DFT results

Q: What does N12-SX give for a (0001) slab of AsGa2P (about 13 Å thick)?
A: The computed band gap is 0.00 eV.

Q: What does HSE give for the (001) facet of scandium zirconium germanide ScZrGe (P4/nmm, No. 129) (15.0 Å film)?
A: The computed band gap is 0.00 eV.

Q: What does LDA give for the (100) facet of Au-Cu-Zn compound AuCu2Zn (I4/mmm, No. 139) (7.5 Å film)?
A: The computed band gap is 0.00 eV.

Task: estimate the GGA-PBEsol result for Li3O2PS2 (Fmm2, No. 42).
Answer: computed band gap 3.19 eV